| Compound | Symmetry | Case | Functional | Remark | Surface formation energy [J/m2] |
|---|---|---|---|---|---|
| CaRhAl | Pbcm | (100) surface | r2SCAN | - | 0.8 |
| Nb4N5 (niobium nitride) | I4/m | (1 3 0) surface plane | r2SCAN | - | 1.4 |
| ZrTi3N4 (zirconium titanium nitride) | Pm-3m | (1 0 0) surface plane | r2SCAN | - | 1.4 |
| C2F4 | P2_1/c | (0 1 0) surface plane | r2SCAN+rVV10 | - | 0.1 |
| wurtzite-stannite MgCu2SiS4 | - | (1 2 0) surface plane | r2SCAN+U | - | 0.4 |
| intermetallic YVFe11 | Imm2 | (1 2 1) surface plane | r2SCAN | - | 2.2 |
| CrSb2S4Br | C2/m | (0 0 1) surface plane | r2SCAN | - | 0.1 |
| Tl6TeS2 | P31m | (10-10) surface | r2SCAN+rVV10 | - | 0.4 |
| Mo5SiB2 (T2) | - | (1 0 5) surface plane | r2SCAN | - | 3.1 |
| ScGe (scandium germanide) | Cmcm | (1 1 1) surface plane | r2SCAN | - | 1.1 |
| intermetallic NbMo4 | R-3m | (01-15) surface plane | r2SCAN | - | 2.9 |
| Na2Cu2HfS4 (sodium copper hafnium sulfide) | C2/m | (4 0 -3) surface plane | r2SCAN | - | 0.5 |
| BiNbO4 (bismuth niobium oxide) | P-1 | (0 1 2) surface plane | r2SCAN | - | 0.7 |
| BeCdSn2Sb4 | I-42m | (102) surface | r2SCAN+rVV10 | - | 0.7 |
| intermetallic Ti3Ni4Al2 | P-3m1 | (11-20) surface plane, spin-restricted | r2SCAN | - | 2.0 |
| Pt8Si2B | C2/m | (20-1) surface | r2SCAN | perhaps lowered by a distortion | 1.6 |